Computed values

Within vdW-DF2, Zn(iPr)2 adsorbed on bare Cu(111) (coverage 0.67 per nm², intact) (remark: at best metastable, as a reacted form is lower in r2SCAN+rVV10) is found to have a closest bonding distance of adsorbate Zn to surface Cu of 2.69 Å.